compound	space group	system	functional	remark	result
gas-phase silylation TS for Al(CH$_{3}$)$_{3}$ + Si$_{2}$Cl$_{6}$ → Al(SiCl$_{3}$)(CH$_{3}$)$_{2}$ + SiCl$_{3}$CH$_{3}$	-	singlet path	ωB97X-D3(BJ)	-	Si···C separation in the nascent bond 2.26 angstrom; Si–C Mayer bond order (forming bond) 0.52
gaseous Fe(CO)3(thf)	-	name: tricarbonyl(tetrahydrofuran)iron	G0W0@ωB97X-D3(BJ)//ωB97X-D3(BJ)	not checked against measurements	negative of the energy of occupied level 13 relative to vacuum, counted from the highest, degenerate levels grouped 13.8 eV; negative of the energy of occupied level 14 relative to vacuum, counted from the highest, degenerate levels grouped 14.8 eV; negative of the energy of occupied level 15 relative to vacuum, counted from the highest, degenerate levels grouped 15.0 eV; negative of the energy of occupied level 16 relative to vacuum, counted from the highest, degenerate levels grouped 15.1 eV; negative of the energy of occupied level 17 relative to vacuum, counted from the highest, degenerate levels grouped 15.3 eV; negative of the energy of occupied level 18 relative to vacuum, counted from the highest, degenerate levels grouped 15.6 eV
MgZnO$_{2}$ (Pmc2₁) with 6.25% W substitution for Mg (1.3×10²¹ cm⁻³)	-	ordered alloy, periodic array of neutral dopants, at the undoped r2SCAN lattice, site symmetry m, no spin-orbit coupling	r2SCAN	not checked against measurements	calculated host E$_{g}$ without dopants 2.658 eV
quartz-type germanium dioxide	-	P at the Ge position complexed with Y at the Ge position, charge +1, spin 1/2, about C1 symmetry, nucleus: Ge with 4 O at 1.71 to 1.77 Å, 4.04 Å from the atom with the most spin	HSE06	a lower, rearranged state exists	⁷³Ge quadrupolar coupling constant 29.9 MHz; EFG asymmetry parameter η 0.61; net spin within the atom's Voronoi cell 0.000 electrons; atomic d spin population ρ$_{d}$ (PAW sphere) 0.001 electrons
S on 1L 1T-PtSe$_{2}$ (one adsorbed atom)	-	-	HSE06+D3(BJ)//r²SCAN+rVV10	not checked against measurements	adsorption energy relative to the free atom (negative = bound) -2.102 eV
bromellite (beryllium oxide)	-	B at the Be position, net spin 0 μB at charge -1 and 1 μB at charge -2	HISS	it has rearranged away from the named sites; one charge is never the lowest (negative U); this method missed its lab check	(-1/-2) defect level above the top of the valence band 9.54 eV; (-1/-2) defect level below the bottom of the conduction band 1.30 eV
interstitial O near the β-Ga$_{2}$O$_{3}$($\bar{2}$01)/a-Al$_{2}$O$_{3}$ interface	-	0.7 Å into the β-Ga2O3 from interface 1, bonded to 1 Al + 1 Ga + 1 O at charge +1, bonded to 3 Al at charge -2, Fermi level at the VBM of β-Ga2O3, against O2 molecules	r2SCAN	one site in one model; the defect moves or rebonds away from this site; its depth differs with its charge; not checked against measurements	formation energy, charge state -1 4.03 eV; formation energy, charge state -2 6.14 eV
Ge-Ge bond cleavage by HF in the germanium cluster model Ge(GeH$_{3}$)(OH)$_{2}$-GeH$_{3}$ in water	-	no further explicit waters, etchant at 1 mol/L, direct path with no adduct	PBE0-D3(BJ)/SMD//B3LYP-D4	this method missed its lab check	ΔG$_{RC}$ relative to isolated reactants (T = 25 °C) -7.4 kJ mol⁻¹; ΔG(TS) relative to separated reactants (Ge–F formation, Ge–Ge scission, H transfer, 25 °C) 170.4 kJ mol⁻¹; ΔG of the product complex vs. separated reactants (25 °C) -19.7 kJ mol⁻¹
SiO$_{2}$/GaN stack with interfaces on the polar GaN faces	-	O atom (bonded to 2 Si at 1.57 to 1.68 Å with an angle of 132°; 2.9 Å from the defect's centre; 3.2 Å into the amorphous SiO2 from the interface at the Ga face (0001) of GaN) at an O vacancy (charge +2; 0.7 Å into the amorphous SiO2 from the interface at the Ga face (0001) of GaN) in a stack	PBEsol ΔSCF on HSE06 geometries	atoms' shifts narrowly missed their lab check; one small model of the interface	O 1s core-level shift relative to the same atom in the defect-free structure 2.00 eV; O 1s chemical shift due to initial-state effects, relative to the same atom in the defect-free system 2.14 eV; final-state relaxation contribution to the O 1s BE shift vs. the same atom with no defect -0.14 eV
Co	P63/mmc	step along [-12-10] (that of faces tilted towards (0001)) on the (10-11) surface, unreconstructed, terrace ending in a close pair of planes, one layer high, from the vicinal (10-12) surface with terraces 5.5 Å wide, second lowest-energy edge termination in PBEsol, whose least coordinated atom is Co with 7 neighbours	PBEsol	such dipoles came out smaller than the few measured ones	step dipole moment per repeat unit (positive when it reduces the work function) 0.126 D
amorphous Ga$_{2}$O$_{3}$ (a-Ga$_{2}$O$_{3}$)	-	O atom (bonded to 3 Ga at 1.83 to 2.09 Å), defect-free, quenched sample 8	HSE06 on r²SCAN geometries	such values missed their lab check; a learned potential made the glass	C_Q(¹⁷O) 6.10 MHz
α-cristobalite SiO2(101) with 4.9 single silanols per nm²	-	band of the Si-O stretch of OH bonded to Si (mixed with the bend of OH bonded to Si; motion of the slab's own bonds; the higher in wavenumber of 2 such; 2 modes per cell) at the reacting site after the step O-SiMe3* + AlMe2(OiPr) → O-AlMe(OiPr)* + SiMe4 (earlier: SiMe3(NMe2) binds at O-H and loses NMe2 as HNMe2), 1.6 nm² cell	PBEsol	such values missed their lab check in r2SCAN+rVV10; the product may have lower forms	intensity-weighted band center in the harmonic approximation 989 cm^-1
a Ge dangling bond (backed by two O and one Ge) with added NH2 near the interface of GeO2 on Ge(001) (model 2)	-	1.2 Å into the amorphous GeO2 from interface 1	r2SCAN	one site in one model; shallow levels aren't counted; a lower structure may be missing; its depth differs with its charge	stable charge state throughout the Ge band gap 0.00 e
Cl-substituted O site in an a-HfO$_{2}$ layer stack contacted by TiN(001) electrodes	-	2.4 Å from the electrode's outer plane at interface 1, at a site bonded to 2 Hf + 1 Ti, 8.6×10¹³ per cm²	PBEsol	one site in one model	number of electrons the electrode gains from the defect, from Bader analysis 0.42; Q$_{Bader}$(Cl) -0.69 e
single In adatom on Si(100)-(2×1):Cl (1 Cl per Si dimer atom)	-	-	PBEsol	the same calculation in r2SCAN+rVV10 missed its lab check on metal adatoms	adsorption energy relative to the free atom (negative = bound) -2.012 eV
(2×1)-reconstructed Si$_{0.5}$Ge$_{0.5}$(100) surface with each dimer atom capped by a single H	-	band of the scissor of CH2 bonded to C and N (mixed with the antisymmetric deformation of CH3 bonded to C; 2 modes per cell) at the reacting site after the step Si-H* + Hf(NEtMe)4 → Si-Hf(NEtMe)3* + HNEtMe, 1.2 nm² cell	PBEsol	one random arrangement of the alloy; the product may have lower forms	intensity-weighted band center in the harmonic approximation 1391 cm^-1
gas-phase oxidative addition CuCp + SiH2Cl2 → Cu(SiH2Cl)CpCl	-	-	ωB97X-D3(BJ)	a species has a lower, rearranged form; the bond is only partly broken in the product	silicon–chlorine distance across the broken bond in the product 2.46 angstrom; Mayer bond order between the formerly bonded Si and Cl atoms in the product 0.42; newly formed Cu–Si bond distance in the product 2.29 angstrom; MBO of the newly formed Cu–Si bond in the product 0.57; newly formed Cu–Cl bond distance in the product 2.13 angstrom; MBO of the newly formed Cu–Cl bond in the product 0.76
isolated slab with 6 metal-atom layers built from bulk P42/nmc Hf$_{0.5}$Zr$_{0.5}$O$_{2}$ in the (110) orientation	-	indexed on a 3.6 × 3.6 × 5.2 Å cell, Hf and Zr in alternate planes, with 1 × (O replaced by 2 Cl) on each face per 26 Å² cell	r²SCAN+rVV10	not checked against measurements; the film left that phase as it relaxed, and what it became depends on the search	mean bond length of Cl bound to 1 cation (at the face with the lower vacuum level) 2.39 Å; mean Bader charge of Cl bound to 1 cation (at the face with the lower vacuum level) -0.59 e; mean M–(μ_2-Cl) bond distance on the face with the lower vacuum energy level 2.55 angstrom; mean Bader (AIM) charge per Cl atom bonded to 2 cations at the face whose vacuum level lies lower -0.67 e; mean M–(μ_2-O) bond distance on the face with the lower vacuum energy level 1.93 angstrom; mean Bader (AIM) charge per O atom bonded to 2 cations at the face whose vacuum level lies lower -1.16 e
gallium phosphide	F$\bar{4}$3m	P recoil, bonded to 4 Ga, 144-atom cell at 0 K, kicked along [-0.08 -1 -0.75], 33° from pointing at a bonded neighbour, on a line that passes 0.6 Å from the P atom 3.8 Å ahead	r²SCAN molecular dynamics	-	highest kinetic energy reached by any atom except the primary knock-on atom after a recoil of 20.6 eV 4.0 eV
titanium nitride	Fm$\bar{3}$m	Bi at the N position	RPBE on r²SCAN geometries	not checked against measurements	Bi impurity formation energy, referenced to bulk Bi and N$_{2}$ 11.91 eV
the reaction cyclo[C(CH(CH2)(CH3))CHCHC(CH3)CHCH]* + O* → cyclo[C(C(CH2)(CH3))CHCHC(CH3)CHCH]* + OH* on Ru(10-15)	-	-	harmonic transition-state theory on r²SCAN+rVV10//rev-vdW-DF2	the same calculation in rev-vdW-DF2 missed its lab check on barriers; a lower path, on which other bonds change too, may exist	log10 of the site-normalized forward rate constant in s⁻¹ at unit coverages, 200 °C -3.4; log10 of the site-normalized forward rate constant in s⁻¹ at unit coverages, 300 °C -0.6; log10 of the site-normalized forward rate constant in s⁻¹ at unit coverages, 400 °C 1.4; log10 of the reverse rate constant in s⁻¹ at 300 °C, per site at unit coverages -3.7
baddeleyite-type hafnium oxide	-	Ca at the Hf position complexed with S at the O position, charge -2, on the O site with 3 Hf at 2.04 to 2.14 Å, atom: Ca with 6 O at 2.20 to 2.43 Å and 1 S at 2.70 Å, part of the defect	HSE06 ΔSCF on r²SCAN geometries	such values missed their lab check, which had only other elements	Ca 2p BE shift referenced to the calcium-on-hafnium defect with charge -2 0.15 eV
aqueous oxidation of the Si-Si bond of SiH(SiH$_{3}$)(OH)-SiH$_{3}$ (a silicon cluster model) by H$_{2}$O$_{2}$ with F⁻	-	3 further explicit waters, etchant at 1 mol/L, its parts already together, multistep oxidation	LC-ωPBE-D3(BJ)/SMD//B3LYP-D4	this method missed its lab check; the change with temperature is unreliable	base-10 logarithm of the per-bond Eyring rate in s⁻¹ at 80 °C and a pre-associated etchant concentration of 1 mol L⁻¹ -2.5
surface step AlH$_{2}$* + NiCl$_{2}$* → AlH$_{2}$Cl* + NiCl* on the aluminum-terminated (100) face of NiAl	-	-	r²SCAN+rVV10//rev-vdW-DF2	this method puts whole depositions too far uphill	reaction energy for separately adsorbed reactants and products 0.09 eV